r2SCAN run on Ca2CdTeO6 (space group P2_1/c) finished: highest polar longitudinal optical phonon frequency = 728 cm^-1
r²SCAN and r²SCAN+rVV10 run on Ge2SiS4 (space group P2_1/c) finished: highest polar longitudinal optical phonon frequency = 578 cm^-1
r²SCAN and r²SCAN+rVV10 run on Ge2TeS2 (space group Cc) finished: highest polar longitudinal optical phonon frequency = 417 cm^-1
r²SCAN+U and HSE06 run on Co2Si(P2O7)2 (space group C2/c) finished: highest polar longitudinal optical phonon frequency = 1314 cm^-1
r2SCAN run on Li5BiO5 (space group C2/m) finished: highest polar longitudinal optical phonon frequency = 751 cm^-1
r²SCAN and PBEsol+U run on green phase BaDy2CuO5 finished: highest polar longitudinal optical phonon frequency = 610 cm^-1
r²SCAN and r²SCAN+rVV10 run on La4N2TeSe2 (space group C2/m) finished: highest polar longitudinal optical phonon frequency = 571 cm^-1
r2SCAN run on Ba6SnNb4O18 (space group R-3m) finished: highest polar longitudinal optical phonon frequency = 853 cm^-1
r2SCAN run on calcium metaniobate (space group C2/m) finished: highest polar longitudinal optical phonon frequency = 898 cm^-1
r²SCAN and r²SCAN+rVV10 run on NbTeS4 (space group P-1) finished: highest polar longitudinal optical phonon frequency = 543 cm^-1
r²SCAN+U and HSE06 run on FeSnWO6 (space group C2/c) finished: highest polar longitudinal optical phonon frequency = 833 cm^-1
r²SCAN and HSE06 run on RbCuPdF5 (space group Pnma) finished: highest polar longitudinal optical phonon frequency = 579 cm^-1
r²SCAN and HSE06 run on KNaGdTaO5 (space group P4/nmm) finished: highest polar longitudinal optical phonon frequency = 845 cm^-1
r2SCAN run on AlAsO4 (space group P3121) finished: highest polar longitudinal optical phonon frequency = 1043 cm^-1
r2SCAN run on V2O5 (space group P-1) finished: highest polar longitudinal optical phonon frequency = 1038 cm^-1
r²SCAN and r²SCAN+rVV10 run on In2TeSe (space group P-6m2) finished: highest polar longitudinal optical phonon frequency = 191 cm^-1